* hydroxylated monoclinic HfO2(-111), with 2.3 terminal OH and 2.3 bridging OH per nm², reaction O-H* + GeF4 → O-GeF3* + HF (first ligand exchange), 1.31 nm² cell: HSE06-D3(BJ)//r2SCAN+rVV10 calculated gap of the thin slab with its surface states (before the step) 5.93 eV, highest occupied level of the slab (before the step, relative to vacuum) -7.75 eV, lowest unoccupied level of the slab (before the step, relative to vacuum) -1.82 eV, calculated gap of the thin slab with its surface states (at the transition state) 5.90 eV, calculated gap of the thin slab with its surface states (after the step, with any gaseous product gone) 5.93 eV, highest occupied level of the slab (after the step, with any gaseous product gone, relative to vacuum) -8.37 eV